When Y2Rh6BC in Fm-3m is calculated with DFT (r2SCAN), the shortest Rh–C distance is 2.06 Å, the shortest Rh–B distance is 2.11 Å and the shortest Y–Rh distance is 2.94 Å.

We ran DFT (r2SCAN) on SnSi7N10 in Pc and found that its shortest Si–N distance is 1.65 Å and its shortest Sn–N distance is 2.24 Å.

We ran DFT (r2SCAN) on AuGeS in Pmn21 and found that its shortest Ge–S distance is 2.29 Å and its shortest Au–Ge distance is 2.53 Å.

We ran DFT (r2SCAN) on FeCo5 in C2/m and found that its distance between nearest cobalt atoms is 2.48 Å and its shortest Fe–Co distance is 2.49 Å.

When Sc2Pd5Cu in Pbam is calculated with DFT (r2SCAN), the shortest Pd–Cu distance is 2.68 Å and the shortest Sc–Pd distance is 2.73 Å.

When K3AlP2 in P-1 is calculated with r2SCAN+rVV10, the shortest Al–P distance is 2.23 Å, the shortest K–P distance is 3.07 Å and the distance between nearest potassium atoms is 3.10 Å.

When Sr2NdCu2NbO8 in I4/mcm is calculated with r2SCAN+U, the shortest Cu–O distance is 1.95 Å, the shortest Nb–O distance is 1.95 Å, the shortest Nd–O distance is 2.47 Å and the shortest Sr–O distance is 2.74 Å.

We ran r2SCAN+U on PaV(PO4)2 in P-3m1 and found that its shortest P–O distance is 1.53 Å, its shortest V–O distance is 2.10 Å and its shortest Pa–O distance is 2.42 Å.

When PdCrF6 in R-3 is calculated with r2SCAN+U, the shortest Cr–F distance is 1.90 Å and the shortest Pd–F distance is 2.04 Å.

When Rb3Sc2F9 in R-3c is calculated with DFT (r2SCAN), the shortest Sc–F distance is 1.94 Å and the shortest Rb–F distance is 2.97 Å.

We ran DFT (r2SCAN) on Fe5As in Cmmm and found that its distance between nearest iron atoms is 2.49 Å and its shortest Fe–As distance is 2.54 Å.

We ran DFT (r2SCAN) on NbRh2Ir in P4/mmm and found that its shortest Nb–Ir distance is 2.73 Å and its distance between nearest rhodium atoms is 2.73 Å.